Ta2CoSi2 (C2/m), (100) surface, 16.8 Å film
functional: HSE06
remark: doubtful: it includes the strain energy of another functional's geometry
surface energy: 2.73 J/m²

CoPtCu4 (P-3m1), (10-10) slab, 9.0-Å-thick slab
functional: PBEsol
surface energy: 1.92 J/m²

TiGeO4 (I-4m2), (100) surface, 5.6 Å film
functional: HSE06
calculated smallest direct gap: 4.009 eV

AgZn2GaS4 (I-42m)
functional: HLE16
hole mass (harmonic mean over directions): 1.009 m_e

ThSi2 (P6/mmm), (11-20) surface, 12.3 Å film
functional: HISS
work function: 3.65 eV

Hf2ZrTiSe8 (P2/m), two-dimensional crystal, 2-layer stack
functional: LDA
ionization energy: 5.58 eV

InGaAl2O6 (C2/c)
functional: PBEsol
hole mass (harmonic mean over directions): 1.001 m_e
shear modulus (Hill average): 61.00 GPa
Young's modulus (Hill average): 155.7 GPa
Poisson's ratio (Hill average): 0.276
longitudinal speed of sound in a polycrystal: 6.427 km/s

La5Ag4Cu (P4/mmm), (101) surface, 10.8 Å film
functional: r2SCAN
mean distance to the nearest neighbour: 3.096 Å
distance between the film's outermost nuclei: 10.22 Å
shortest distance between two atoms: 2.890 Å